{"formula": "FeRb4TeCl12", "sg": "P4/mmm", "xc": "r2SCAN+U+rVV10", "magnetization [T]": 0.096, "spin polarization of the density of states at the Fermi level [%]": 73}